First-principles data

With PET-OMat-S (machine-learned potential), we obtain for AuSn3Nb8C4 in Imm2 a formation energy of -0.5 eV atom⁻¹.
With PBEsol, we obtain for Co6Pd2Ni in C2/m a formation energy of 0.1 eV atom⁻¹.
With PBEsol, we obtain for InAu2Zr2 in P42/mnm a formation energy of -0.6 eV atom⁻¹.
Calculations on VMo2Se6 in Cm with PET-OMat-S (machine-learned potential) (remark: doubtful: it includes the strain energy of another functional's geometry) yield a formation energy of -0.7 eV atom⁻¹.
Calculations on FeCo2Ni4 in R3m with PBEsol yield a formation energy of 0.0 eV atom⁻¹.
Calculations on Sn5Te7 in P-3m1 with HSE06 (remark: doubtful: it includes the strain energy of another functional's geometry) yield a formation energy of -0.2 eV atom⁻¹.
With WC, we obtain for Sc3Ir2Ni in P4/mmm (remark: doubtful: it includes the strain energy of another functional's geometry) a formation energy of -0.9 eV atom⁻¹.
With r²SCAN, we obtain for Al6Au2Pd in Immm a formation energy of -0.5 eV atom⁻¹.
With optB88-vdW, we obtain for a sheet of PdBr3 in C2/m (1 layer) (remark: doubtful) a formation energy of -0.5 eV atom⁻¹.
With PBEsol, we obtain for RuMn4Nb5 in P4/mmm a formation energy of -0.2 eV atom⁻¹.
Calculations on GaIn2Sc2N5 in R3m with vdW-DF-C09 yield a formation energy of -1.1 eV atom⁻¹.
Calculations on CoZrGe in Pnma with PBEsol yield a formation energy of -0.8 eV atom⁻¹.
With rev-vdW-DF2, we obtain for VMoSe4 in Pm a formation energy of -0.7 eV atom⁻¹.
Calculations on Ni2CaP4 in Fddd with PBEsol yield a formation energy of -0.7 eV atom⁻¹.
With MACE-MPA-0 (machine-learned potential), we obtain for RhIrMn3Se8 in Cm (remark: not the ground state) a formation energy of -0.4 eV atom⁻¹.
With HSE06, we obtain for anti-Ruddlesden-Popper Na4OI2 a formation energy of -1.4 eV atom⁻¹.
With r²SCAN, we obtain for ZnCuPt2 in R-3m a formation energy of -0.3 eV atom⁻¹.
With r²SCAN, we obtain for Au4NiY5 in P4/mmm a formation energy of -0.8 eV atom⁻¹.
Calculations on Sn2HfS2TeSe3 in Cm with rev-vdW-DF2 yield a formation energy of -0.7 eV atom⁻¹.
Calculations on La2GaAl4Si in Amm2 with PBEsol yield a formation energy of -0.5 eV atom⁻¹.
With HSE06+D3(BJ), we obtain for ZrSeTe in P63mc (remark: doubtful: it includes the strain energy of another functional's geometry) a formation energy of -1.3 eV atom⁻¹.
Calculations on Sn2GaNiAg2La3 in Amm2 with r²SCAN yield a formation energy of -0.6 eV atom⁻¹.
Experiment gives ZrO2 (phase not stated) a formation enthalpy of -1090 kJ/mol (298 K). With PBEsol, we obtain for ZrO2 in C2/m a formation energy of -3.4 eV atom⁻¹.
With PBEsol, we obtain for CoPTe in P21/c a formation energy of -0.4 eV atom⁻¹.